Simulation summary

* α-cristobalite SiO2(101) with 4.9 single silanols per nm², band of the Si-O stretch of O bonded to Hf and Si (mixed with the rock of CH3 bonded to C; one mode per cell) at the reacting site after the step O-HfCl3* + iPrOH → O-HfCl2(OiPr)* + HCl (earlier: HfCl4 binds at O-H and loses Cl as HCl), 1.6 nm² cell: r2SCAN+rVV10 (remark: the product may have lower forms) average length of the stretching bonds 1.609 Å, Cartesian interatomic force constant along the bond 25.5 eV/Å², relative weight of the specified vibration in the band 30 %